First-principles data

a free-standing (-111) film of 5 cation layers cut from monoclinic (P21/c) ZrO2, in-plane lattice relaxed, with areas as cut, bare
functional: r²SCAN+rVV10
remark: not checked against measurements
cation interlayer distance d_1,2, counted from the surface and averaged over the two sides of the slab: 3.192 Å
cation interlayer distance d_2,3, counted from the surface and averaged over the two sides of the slab: 3.184 Å

free-standing (100) film of 6 cation layers cut from body-centred tetragonal (P42/mnm) ZnO, indexed on a 5.5 × 5.5 × 3.3 Å cell, bare
functional: r²SCAN+rVV10
remark: not checked against measurements
cation interlayer distance d_1,2, counted from the surface and averaged over the two sides of the slab: 2.620 Å
cation interlayer distance d_2,3, counted from the surface and averaged over the two sides of the slab: 2.716 Å
cation interlayer distance d_3,4, counted from the surface and averaged over the two sides of the slab: 2.733 Å

slab model of the tetragonal Hf0.5Zr0.5O2 (001) surface (P42/nmc, free-standing, 6 cation layers), indexed on a 3.6 × 3.6 × 5.2 Å cell, Hf and Zr in alternate planes, in-plane lattice relaxed, with areas as cut, bare
functional: r²SCAN+rVV10
remark: not checked against measurements; the film left that phase as it relaxed, and what it became depends on the search
cation interlayer distance d_1,2, counted from the surface and averaged over the two sides of the slab: 2.456 Å
cation interlayer distance d_2,3, counted from the surface and averaged over the two sides of the slab: 2.740 Å
cation interlayer distance d_3,4, counted from the surface and averaged over the two sides of the slab: 2.446 Å

freestanding (010)-oriented HfO2 thin film 7 cation layers thick, cut from the ferroelectric orthorhombic Pca2_1 phase, polar axis c, bare
functional: r²SCAN+rVV10
remark: not checked against measurements
d_1,2 (cation layers numbered from the higher-E_vac surface): 2.250 Å
d_2,3 (cation layers numbered from the higher-E_vac surface): 2.692 Å
d_3,4 (cation layers numbered from the higher-E_vac surface): 2.315 Å
d_4,5 (cation layers numbered from the higher-E_vac surface): 2.688 Å
d_5,6 (cation layers numbered from the higher-E_vac surface): 2.277 Å
d_6,7 (cation layers numbered from the higher-E_vac surface): 2.823 Å

8-cation-layer unsupported (100) slab of anatase TiO2 (space group I41/amd), 2×1 cell, with 4 H2O taken up on each face per 72 Å² cell
functional: r²SCAN+rVV10
remark: not checked against measurements
cation interlayer distance d_1,2, counted from the surface and averaged over the two sides of the slab: 1.832 Å
cation interlayer distance d_2,3, counted from the surface and averaged over the two sides of the slab: 1.934 Å
cation interlayer distance d_3,4, counted from the surface and averaged over the two sides of the slab: 1.864 Å
cation interlayer distance d_4,5, counted from the surface and averaged over the two sides of the slab: 1.911 Å

(10-10)-cut slab of B4 (wurtzite, P63mc) AlN with 3 cationic layers and vacuum on both sides, bare
functional: r²SCAN+rVV10
remark: not checked against measurements; it may have no barrier to the lower form; only metastable
cation interlayer distance d_1,2, counted from the surface and averaged over the two sides of the slab: 2.601 Å

isolated Al2O3(-201) slab of 2 cation layers built from the θ phase (C2/m), indexed on a 11.8 × 2.9 × 5.6 Å cell, bare
functional: r²SCAN+rVV10
remark: not checked against measurements; the film left that phase as it relaxed, and what it became depends on the search
d_1,2 (cation layers numbered from the higher-E_vac surface): 1.446 Å

substrate-free (010) film of beta-Ga2O3 (C2/m) made up of 10 cationic layers, indexed on a 12.2 × 3.0 × 5.8 Å cell, with 3 × (O replaced by 2 F) on each face per 69 Å² cell
functional: r²SCAN+rVV10
remark: not checked against measurements
cation interlayer distance d_1,2, counted from the surface and averaged over the two sides of the slab: 1.406 Å
cation interlayer distance d_2,3, counted from the surface and averaged over the two sides of the slab: 1.509 Å
cation interlayer distance d_3,4, counted from the surface and averaged over the two sides of the slab: 1.548 Å
cation interlayer distance d_4,5, counted from the surface and averaged over the two sides of the slab: 1.497 Å
cation interlayer distance d_5,6, counted from the surface and averaged over the two sides of the slab: 1.542 Å